r2SCAN+rVV10 gives the reaction O-H* + HfCl4 → O-HfCl3* + HCl (first ligand exchange) on hydroxylated (0001) slab of hexagonal La2O3 bearing 10.0 OH per square nanometer of surface (slab model with a 1.20 nm² lateral cell) (remark: this method missed its lab check on barriers; a higher saddle may lie on the way; a lower path may exist; other bonds change too; the saddle may be that of another motion) an activation barrier (from the adsorbed state) of 1.97 eV, a transition-state energy (relative to the separated reactants) of -1.96 eV and a reverse barrier (from an intermediate) of 1.92 eV. B3LYP-D4/C-PCM with no outer waters predicts that [Hf(NO2)(OH)3(H2O)2]⁰(aq) (distorted octahedral, singlet, ligand bound by 1 O; ligand, in any protonation state: nitrite) has a O-H bond length of the most positive H of 0.971 Å, a zero-point energy of 246.8 kJ/mol and a coordination number of Hf of 6. ωB97M-V//r2SCAN+rVV10 predicts that the reaction O-H* + O-Hf(NEtMe)3* → (O)2Hf(NEtMe)2* + HNEtMe (later ligand exchange; following O-H* + Hf(NEtMe)4 → O-Hf(NEtMe)3* + HNEtMe; the grafted Hf is bonded to two O of the surface) on monoclinic HfO2(-111) with hydroxyl coverages of 2.3 OH/nm² (terminal) and 2.3 OH/nm² (bridging) (slab model with a 1.31 nm² lateral cell) (remark: not checked against measurements) has a reaction energy (to the separated products) of 1.75 eV, a reaction energy (to the separated products, at the best site found) of 1.07 eV, a reaction energy (to the adsorbed products, before desorption) of 0.73 eV and a desorption energy of the gaseous product of 1.02 eV. RPBE//rev-vdW-DF2 predicts that CH3CH2CH3* → CH3CH2CH2* + H* on Rh(211) (remark: not checked against measurements) has a reaction energy (each species adsorbed separately) of -0.05 eV. DFT-r2SCAN predicts that LiTaO3 [R3c] (LiNbO3-type structure, in shear on (0001) along [-1100], other stresses relaxed) (remark: past the first instability in r2SCAN) has a stiffness of the softest long-wavelength acoustic wave (at 17.5% shear strain) of -17.2 GPa. rev-vdW-DF2//r2SCAN+rVV10 gives the reaction O-[C6H15Si]* + HfCp(NMe2)3 → O-Hf(C5H5)(NMe2)2* + [C6H15Si]NMe2 (HfCp(NMe2)3 = (cyclopentadienyl)tris(dimethylamido)hafnium) at a full inhibitor layer of butyl(dimethylamino)dimethylsilane (bound by SiMe2(nBu)(NMe2) + H* → SiC6H15* + C2H7N; 2.1 per nm²) on a-SiO2 with an OH site density of 4.1 sites/nm² (1.45 nm² of surface per supercell) (remark: not checked against measurements; one patch of a glass that a learned potential made; the separated products may be too high; the slab has a lower form) a reaction energy (from the separated reactants to the separated products) of 0.04 eV. rev-vdW-DF2 predicts that CFCO adsorbed on Ru(0001) has a net Bader charge on the adsorbate of -0.92 e, a work function change on adsorption (one adsorbate per 1.02 nm²) of 0.34 eV and a highest harmonic wavenumber of the adsorbate of 1372 cm-1. ωB97X-D3(BJ) gives the gas-phase reaction WCl5 + C6H5OH → W(OC6H5)Cl4 + HCl (second reactant: a molecular model of a phenolic hydroxyl; surface modeled: an oxidised carbon mask, or a resist) a reaction entropy at 298 K and 1 bar of -15.2 J/(mol K) and a zero-point contribution to the reaction enthalpy of -11.7 kJ/mol. LAK on r2SCAN geometries gives a Ga atom (with a share of the trapped electrons; neighbours O at 1.89, 1.91 and 1.94 Å; nearest metal Zn at 2.55 Å; 1.39 Å from the defect) at an O vacancy (charge 0; the missing O was bonded to 2 In, 1 Ga and 1 Zn; nearest metals Ga at 1.4 Å, Zn at 1.6 Å, In at 2.5 Å, In at 2.9 Å and Ga at 3.1 Å) in a-InGaZnO4 (low density, 5.53 g/cc) (remark: such values missed their lab check; a learned potential made the glass; the sign means little, as η is near 1) a quadrupole coupling C_Q of ⁷¹Ga of 16.5 MHz and a field-gradient asymmetry η of 0.92. scalar-relativistic r2SCAN gives a free pair of neutral gallium and antimony atoms (spin-polarized (unrestricted), lowest state found) a net number of unpaired spins (1.4 Å apart) of 0.00, a net number of unpaired spins (1.5 Å apart) of 0.00, a net number of unpaired spins (1.6 Å apart) of 0.00, a net number of unpaired spins (1.8 Å apart) of 0.00, a net number of unpaired spins (2 Å apart) of 0.00 and a net number of unpaired spins (2.2 Å apart) of 2. DFT (LDA) gives anatase-phase TiO2 in which zirconium replaces 1 of the titanium atoms in 8 formula units (film orientation: (001), biaxial strain: -2%, SG: P2) (remark: not checked against measurements; its symmetry isn't settled) a calculated band gap of 2.36 eV. RPBE on rescaled rev-vdW-DF2 geometries predicts that the Mg_Ni defect 0.7 Å beneath the Si-terminated (111) surface of NiSi2 (Mg shifts off the site during geometry optimization) (remark: the same calculation in rev-vdW-DF2 missed its lab check on pure metals; reference state: metastable, as a structure with a displaced host atom lies lower) has a segregation energy (from the like site 3.8 Å deep, negative if this site is favored) of -1.90 eV.